Compound	System	Method	Remark	Energy of solution of lanthanum from hexagonal La₂O₃, forming monoclinic ZrO₂ [eV per La]	Absolute value of the change in the vacuum potential jump on dopant incorporation [eV]
isolated slab with 6 metal-atom layers built from bulk P21/c ZrO₂ in the (1̄11) orientation	2 substitutional La (Zr site, central layers) and 1 V_O per 44 Å² supercell, clean slab	PBEsol on r²SCAN+rVV10 geometries	not checked against measurements	0.822	0.31